Within DFT-r2SCAN, Sn2AuMn (P-3m1) is found to have a 450 nm reflectance of 67 %, a 550 nm reflectance of 69 %, a 633 nm reflectance of 70 % and a 650 nm reflectance of 71 %.
Al10Rh2Mg (Cmcm) was studied in DFT-r2SCAN, where its 450 nm reflectance equals 66 %, its 550 nm reflectance equals 66 %, its 633 nm reflectance equals 64 % and its 650 nm reflectance equals 63 %.
AlMn3 (Fm-3m) was studied in DFT-r2SCAN, where its 450 nm reflectance equals 42 %, its 550 nm reflectance equals 34 %, its 633 nm reflectance equals 37 % and its 650 nm reflectance equals 39 %.
Within DFT-r2SCAN, In3PtNi2Mg3 (P-62m) is found to have a 450 nm reflectance of 57 %, a 550 nm reflectance of 55 %, a 633 nm reflectance of 55 % and a 650 nm reflectance of 55 %.
Within DFT-r2SCAN, cubic rhenium trioxide (Pm-3m) is found to have a 450 nm reflectance of 9 %, a 550 nm reflectance of 58 %, a 633 nm reflectance of 88 % and a 650 nm reflectance of 89 %.
Within r²SCAN+rVV10, RhCaSr3 (C2221) is found to have a 450 nm reflectance of 47 %, a 550 nm reflectance of 52 %, a 633 nm reflectance of 57 % and a 650 nm reflectance of 58 %.
Within DFT-r2SCAN, Ba2AuZn3Ge4 (P-4m2) is found to have a 450 nm reflectance of 54 %, a 550 nm reflectance of 49 %, a 633 nm reflectance of 47 % and a 650 nm reflectance of 46 %.
Co6Zr2C (Fm-3m) was studied in DFT-r2SCAN, where its 450 nm reflectance equals 59 %, its 550 nm reflectance equals 56 %, its 633 nm reflectance equals 57 % and its 650 nm reflectance equals 57 %.
CuPdNb2 (P4/mmm) was studied in DFT-r2SCAN, where its 450 nm reflectance equals 49 %, its 550 nm reflectance equals 60 %, its 633 nm reflectance equals 69 % and its 650 nm reflectance equals 70 %.
Within DFT-r2SCAN, Au6SrSi (R-3m) is found to have a 450 nm reflectance of 58 %, a 550 nm reflectance of 63 %, a 633 nm reflectance of 63 % and a 650 nm reflectance of 62 %.
Ba2Ag3InSn4 (P-4m2) was studied in DFT-r2SCAN, where its 450 nm reflectance equals 51 %, its 550 nm reflectance equals 51 %, its 633 nm reflectance equals 49 % and its 650 nm reflectance equals 49 %.
Within DFT-r2SCAN, Rh7Y3Ge4 (C2/m) is found to have a 450 nm reflectance of 53 %, a 550 nm reflectance of 57 %, a 633 nm reflectance of 57 % and a 650 nm reflectance of 57 %.
CoVSc (Imma) was studied in DFT-r2SCAN, where its 450 nm reflectance equals 55 %, its 550 nm reflectance equals 59 %, its 633 nm reflectance equals 61 % and its 650 nm reflectance equals 62 %.
Within DFT-r2SCAN, Al2RhLa8 (Immm) is found to have a 450 nm reflectance of 60 %, a 550 nm reflectance of 62 %, a 633 nm reflectance of 65 % and a 650 nm reflectance of 65 %.
Cu2Pd6Mg (P42/mnm) was studied in DFT-r2SCAN, where its 450 nm reflectance equals 57 %, its 550 nm reflectance equals 62 %, its 633 nm reflectance equals 65 % and its 650 nm reflectance equals 66 %.
Sc3Pd2Ag3 (P-62m) was studied in DFT-r2SCAN, where its 450 nm reflectance equals 41 %, its 550 nm reflectance equals 56 %, its 633 nm reflectance equals 57 % and its 650 nm reflectance equals 58 %.